DFT results

With transition-state theory on HSE06-D3(BJ)//r2SCAN+rVV10, we obtain for the reaction C4H7O2* + H2O → nPrCOOH + OH* at a full inhibitor layer of butanoic acid (bound by nPrCOOH + OH* → C4H7O2* + H2O; 3.4 per nm²) on amorphous SiO2 with 4.1 OH per nm² (1.45 nm² cell, gas at 10 Pa) (remark: r2SCAN+rVV10 missed its lab check on layers' densities and losses; one patch of a glass that a learned potential made; the slab has a lower form) an Arrhenius activation energy for desorption of the gaseous product at 250 °C of 1.03 eV and a 250 °C desorption rate constant of the gaseous product, as log10(k/s⁻¹) of 9.1.